Computed values

Formula	Space group	System	Method	Remark	Result	lab value
Ta	Im-3m	freestanding 1.17-nm-thick (110)-oriented thin film, 5 atomic layers, with 6.5 Cl atoms/nm² adsorbed in an ordered layer on the top face, 300 K, current along [1-1-1]	PBEsol + non-self-consistent spin-orbit coupling on rescaled r2SCAN geometries	not checked against measurements	width-normalised ballistic conductance for a chemical potential shift of -0.2 eV 17.5 G₀/nm; width-normalised ballistic conductance for a chemical potential shift of -0.1 eV 17.1 G₀/nm; width-normalised ballistic conductance for a chemical potential shift of +0.1 eV 15.7 G₀/nm; width-normalised ballistic conductance for a chemical potential shift of +0.2 eV 14.8 G₀/nm	-
Pd adatom on free-standing graphene with a divacancy having 4 edge C atoms substituted by N	-	-	RPBE on r2SCAN+rVV10 geometries	the same calculation in r2SCAN+rVV10 missed its lab check	adsorption energy at the most stable site, relative to the isolated atom (positive = bound) 4.57 eV; energy at the most stable site relative to an adatom on the pristine sheet -3.91 eV	-
Si2H6 adsorbed on hydroxylated monoclinic HfO2(-111), with 2.3 terminal OH and 2.3 bridging OH per nm²	-	coverage 0.76 per nm², intact	r2SCAN+rVV10	-	shortest H-Hf bond length between adsorbate and surface 2.07 Å; shortest Si-O bond length between adsorbate and surface 1.72 Å; largest change in Si–H bond distance upon adsorption 0.238 Å; largest Si-Si bond length change upon adsorption 0.000 Å	-
amorphous InGaZnO4 of low density (5.53 g/cm³)	-	O atom (neighbours In at 2.03 Å (which has 4 O), In at 2.07 Å (5 O), In at 2.18 Å (6 O); 3.32 Å from the defect) at an O vacancy (charge +1; the missing O was bonded to 2 In and 2 Zn; nearest metals In at 1.9 Å, In at 2.2 Å, Zn at 2.4 Å, Zn at 3.1 Å and Zn at 3.6 Å)	LAK on r2SCAN geometries	a learned potential made the glass; this form is never the stable one in HSE06	s-like net spin within the atom's PAW radius 0.002 electrons; α minus β p-electron population in the atom's PAW sphere 0.047 electrons	-
a-In–Ga–Zn–O with cation ratio In:Ga:Zn = 1:4:1	-	In atom (neighbours O at 2.13, 2.14, 2.15 and 2.20 Å; nearest metal Ga at 3.12 Å; 1.36 Å from the defect) at an O vacancy (charge +1; the missing O was bonded to 1 In and 2 Ga; nearest metals In at 1.4 Å, Ga at 1.8 Å, Ga at 3.2 Å, Ga at 3.3 Å and Ga at 3.4 Å)	r2SCAN	not checked against measurements; a learned potential made the glass; this method's Ga and In couplings were 30 to 70% too small in two measured radicals; the isotropic part lacks core polarization; this form is never the stable one in HSE06	¹¹⁵In isotropic hyperfine coupling constant 1913 MHz; ¹¹⁵In HFCC (smallest-magnitude principal component) 1847 MHz; ¹¹⁵In hyperfine coupling tensor principal component (intermediate in magnitude) 1854 MHz; ¹¹⁵In HFCC (largest-magnitude principal component) 2037 MHz	-
a-SiOCN containing 11 at.% H (Si40O40N18C10H14 cell)	-	one Ar atom, at one cell's bottleneck, in a ring of 9 Si, 2 C, 4 N and 3 O atoms, centred 1.92 Å from the nearest atom of the undisturbed glass, closest contact Ar to H 2.41 Å	transition-state theory on r2SCAN+rVV10	not checked against measurements; the glass is a bond-switching model; uncertain by an order of magnitude or more; a real film may be far more permeable	decimal logarithm of the permeability P (mol m⁻¹ s⁻¹ Pa⁻¹) of that simulation cell in the dilute-gas limit at 200 °C -27.2; decimal logarithm of the permeability P (mol m⁻¹ s⁻¹ Pa⁻¹) of that simulation cell in the dilute-gas limit at 400 °C -23.3	-
diffusion of the interstitial C in bulk L12 Al3Sc	-	-	RPBE	not checked against measurements	Em 1.75 eV	-
Ni/Si-terminated NiSi(111) with adsorbed cyclo-C(CH2CH3)(SiCl3)CHCHCHCH	-	-	rev-vdW-DF2	-	change in zero-point vibrational energy (ZPVE) upon adsorption 0 eV; net charge of the adsorbed species by Bader analysis -1.88 e; work function change upon adsorption at one adsorbate per 1.54 nm² 0.07 eV; largest harmonic frequency of the adsorbed species 3015 cm-1	-
GaN (gallium nitride)	-	Al–H defect pair (Al_Ga–H_i), charge -1, Cs symmetry, local vibrational mode: the 3rd highest of 6	r2SCAN	-	fraction of the mode's kinetic energy localized on the defect's H atom 0.95; polar angle θ of the displacement relative to c (defect H) 7 deg	-
6.25 cat.% Y-doped monoclinic (P21/c) ZrO2 with charge-compensating vacancies on 1.56% of the oxygen sites and the dopants filling consecutive cation planes perpendicular to the c axis of the polar phase	-	stress-free, Zr30Y2O63 cell	PBEsol	not checked against measurements	computed bandgap (counting any defect levels) 3.63 eV	-
surface reaction Si2Cl6(ads) → SiCl2SiCl3(ads) + Cl(ads) on C49-TiSi2(021) with Si termination (lattice parameters a < c < b)	-	-	RPBE//rev-vdW-DF2	not checked against measurements	reaction energy at infinite separation of the adsorbed species -0.65 eV	-
4H-CSi	-	Ru on the C site, 4H polytype, quasi-cubic (k) C site, neutral, 1e20 defects/cm³, averaged over directions	HSE06 (partly with r2SCAN force constants) + T-matrix and Boltzmann transport	the same calculation in r2SCAN missed its lab check; from a small supercell, whose images affect the defect strongly; rough, as it relaxed to another structure than r2SCAN's; that move may be an artifact of one k-point	κph at 300 K for a 20 nm phonon-boundary scattering length 22.7 W m⁻¹ K⁻¹; κph at 300 K for a 100 nm phonon-boundary scattering length 43.1 W m⁻¹ K⁻¹; κph at 300 K for a 1000 nm phonon-boundary scattering length 66.4 W m⁻¹ K⁻¹	-
non-crystalline In-Ga oxide of metal composition In:Ga = 1:5	-	O atom (bonded to 1 In and 3 Ga; 2.67 Å from the defect) at an O vacancy holding one H (charge -1; as H on metal; the missing O was bonded to 3 Ga; nearest metals Ga at 1.6 Å, In at 1.8 Å, Ga at 2.1 Å, Ga at 3.1 Å and Ga at 3.4 Å)	HSE06 on r2SCAN geometries	such values missed their lab check; a learned potential made the glass; metals trap two of the electrons, and in HSE06 such forms are almost never as stable as charge +1	NQCC C_Q for ¹⁷O 2.32 MHz	-
GaAs (gallium arsenide)	-	Rh on the Ga site	DD-RSH-CAM	spin-orbit coupling matters here, and is left out; less sure for a partly filled d or f shell; a charge may not be stable	E(−/2−) - E_VBM 1.30 eV; E_CBM - E(−/2−) 0.27 eV	-
a-SiO2 with a surface OH coverage of 4.1 per nm²	-	reaction O-H* + Zr(NMe2)4 → O-Zr(NMe2)3* + HNMe2 (Zr(NMe2)4 = tetrakis(dimethylamido)zirconium) at a full inhibitor layer of acetic acid (bound by AcOH + OH* → C2H3O2* + H2O; 3.4 per nm²), less one molecule per cell,, 1.45 nm² cell, gas at 10 Pa	transition-state theory on ωB97M-V//r2SCAN+rVV10	not checked against measurements; from a constrained structure, not a true saddle; one patch of a glass that a learned potential made; the slab has a lower form; with estimated vibrations	log10(r_net / s⁻¹) per site at 150 °C, competing reactions neglected 4.1; log10(r_net / s⁻¹) per site at 250 °C, competing reactions neglected 2.7; log10(r_net / s⁻¹) per site at 350 °C, competing reactions neglected 1.5	-
amorphous In-Ga oxide (In:Ga = 3:1)	-	O atom (bonded to 2 In and 1 Ga; 2.42 Å from the defect) at interstitial H (charge -1; as a hydroxyl; nearest metals Ga at 2.5 Å, In at 2.6 Å, In at 2.9 Å, Ga at 3.0 Å and In at 3.1 Å)	HSE06 on r2SCAN geometries	such values missed their lab check; a learned potential made the glass; metals trap two of the electrons, and in HSE06 such forms are almost never as stable as charge +1	NQCC C_Q for ¹⁷O 4.72 MHz	-
gas-phase dissociative ionization e⁻ + Ru(EtCp)(CO)2 → Ru(EtCp)(CO) + CO⁺ + 2 e⁻	-	-	B2GP-PLYP-D3(BJ)//ωB97X-D3(BJ)	not checked against measurements	Eth (thermochemical, 0 K) 16.51 eV	-
transition state 3 in the aqueous-phase Si–O scission of the SiO2 model cluster Si(OSiH3)3-OH by H3PO4	-	3 further explicit waters, etchant at 1 mol/L, associative path; at this point: Si-O breaks	ωB97M-V/SMD//B3LYP-D4	-	WBI(Si–O_leaving) 0.21; IAO charge on the central Si atom 1.90 e; IAO atomic charge on the departing O atom -0.72 e	-
interstitial H atom near the interface of Al2O3 with GaN(0001)	-	5.1 Å into the GaN from interface 2, the N face, (000-1), of GaN against Al2O3, bonded to 1 N at charge +1, bonded to 3 Ga at charge -1	TASK	one site in one model; a metastable level in HSE06; the same calculation in HSE06 missed its lab check	Fermi level position above the GaN VBM where the stable charge state changes between 0 and -1 1.40 eV	-
monoclinic ZrO2	P21/c	Mo on Zr's site, net spin 1 μB at charge +1 and 2 μB at charge 0	r2SCAN	such values missed their lab check	Franck–Condon energy EFC in final charge state +1, from the ground-state geometry of initial charge state 0 0.88 eV; Huang–Rhys factor on the q = +1 potential energy surface, starting from the q = 0 structure 16; 1D effective phonon energy ħΩ, charge +1, +1/0 CCD 46 meV; Franck–Condon energy EFC in final charge state 0, from the ground-state geometry of initial charge state +1 0.93 eV; Huang–Rhys factor on the q = 0 potential energy surface, starting from the q = +1 structure 18; 1D effective phonon energy ħΩ, charge 0, +1/0 CCD 46 meV	-
gaseous AsH2Br	-	name: bromoarsine	ωB97X-D3(BJ)	-	Hirshfeld charge on As 0.16 e; Hirshfeld charge per H atom -0.01 e; Hirshfeld charge on Br -0.14 e	-
V_O with NH added, near the amorphous HfO2/amorphous In2O3 interface	-	1.3 Å into the amorphous In2O3 from interface 1	HSE06	one site in one model; a nearby site is lower; a lower state of another sort isn't counted; a lower structure may be missing; the passivant doesn't stay bonded at the defect; includes a wider rearrangement of the stack; not checked against measurements	binding energy of NH relative to the isolated radical (Fermi energy at the a-In2O3 valence-band maximum, positive if favourable) 5.32 eV; binding energy with respect to the gas-phase NH radical (positive when bound) for a Fermi level in the middle of the amorphous In2O3 band gap 3.28 eV	-
gas-phase reaction WOCl4(NH2Me) → WOCl4 + MeNH2	-	-	CCSD(T)//PBE0-D3(BJ)	-	BDE at 298 K 109.1 kJ/mol	-
reaction TaBr5(g) + 9/2 SiH3N(CH3)2(g) → TaSi2(s) + 9/2 CH3NCH2(g) + 5/2 SiBr2(g) + 9 H2(g)	-	-	rev-vdW-DF2	this method missed its lab check, putting depositions too far uphill	electronic contribution to the reaction energy 8.26 eV; Gibbs reaction energy at 200 °C, all gases at 1 bar each 0.64 eV; Gibbs reaction energy at 300 °C, all gases at 1 bar each -0.70 eV; Gibbs reaction energy at 400 °C, all gases at 1 bar each -2.06 eV	-
missing gallium atom with added H near the interface of amorphous HfO2 on amorphous InGa3Zn2O8	-	3.0 Å into the amorphous InGa3Zn2O8 from interface 1	HSE06	one site in one model	integrated spin density in charge state -1 1 μ_B; nearest-neighbour distance of the H atom (H–O), q = -1 0.968 Å; q_IAO(H), charge state -1 0.40 e; maximum Hirshfeld spin moment on a single atom (O), charge state -1 0.88 μ_B	-
perovskite-type LaLuO3	-	(001) film at -2% biaxial strain, space group P21/m, pseudocubic axes a ≤ b	PBEsol	not checked against measurements	a-axis length 4.055 Å; lattice constant b 4.055 Å; lattice parameter c 4.212 Å; formula-unit volume 69.23 Å^3; ⟨B–X–B⟩ angle (B = octahedral cation, X = bridging anion) 142.3 deg; greatest deviation of any interaxial angle from 90° 1.7 deg	-
interstitial H near the GeO2/Ge(001) interface	-	3.7 Å into the amorphous GeO2 from interface 1, bonded to 1 O at charge +1, bonded to 1 O at charge -1	HISS	one site in one model; shallow levels aren't counted; the H stays a proton, with its electrons on the stack's own atoms	equilibrium trap charge state with EF at Ev of Ge 1 e; thermodynamically stable charge state for EF at the Ge CBM 0.00 e	-
the reaction CH2CC* → CHCC* + H* on Si-terminated CoSi2(111)	-	-	RPBE//rev-vdW-DF2	not checked against measurements	reaction energy at infinite separation of the adsorbed species 0.43 eV	-
B6P	R-3m	-	r2SCAN+rVV10//rev-vdW-DF2	on a k-mesh that can miss the band edges	computed bandgap 2.75 eV	band gap = 3.3 eV (300 K, indirect)
V_O near the a-Al2O3/a-In3GaZn2O8 interface	-	3.9 Å into the amorphous In3GaZn2O8 from interface 1, at a site bonded to 1 Ga + 2 In + 1 Zn	HISS	one site in one model; one charge is only metastable; the glass itself may hold the carrier; the defect moves or rebonds away from this site; not converged with the cell's size; a charge may be bound only by the small cell; a lower structure may be missing; the same calculation in HSE06 missed its lab check	thermodynamic charge-state transition energy (+2/+1) measured from the valence band top of amorphous In3GaZn2O8 3.94 eV	-
H-terminated Si(001)-(2×1) stepped surface whose SB step edges are not rebonded	-	reaction SnCl4(g) + H* → SnCl3* + HCl(g) (exchange with a surface group; the two bonds swap partners) at a surface Si atom at a step's edge, 4.73 nm² cell	RPBE//r2SCAN+rVV10	not checked against measurements	energy barrier measured from the adsorbed state 2.24 eV; ETS − E(separated reactants) 2.46 eV; reverse barrier from the adsorbed products 1.82 eV; overall reaction barrier, maximum energy rise from any state to a subsequent state, including product desorption 2.46 eV	-
CH4 on the clean bixbyite In2O3(111) surface	-	coverage 0.56 per nm², intact	r2SCAN+rVV10	-	net charge of the adsorbed species by Bader partitioning 0.00 e; ΔE_vac on adsorption -0.11 eV	-